First-principles data

crystal & case & method & remark & ⁷¹Ga QCC (C_Q) [MHz] & ηQ \\
\hline
a-InGaZnO₄ (cooling rate 3 K/ps) & Ga atom (neighbours O at 1.81, 1.93, 1.97, 1.98 and 2.00 Å; nearest metal Zn at 3.09 Å; 3.71 Å from the defect) at interstitial H (charge +1; as a hydroxyl; nearest metals Zn at 2.4 Å, Zn at 2.5 Å, In at 2.7 Å, Ga at 2.7 Å and Zn at 2.8 Å) & HSE06 on r2SCAN geometries & such values missed their lab check; a learned potential made the glass; includes a lasting rearrangement of the glass & -3.4 & 0.87 \\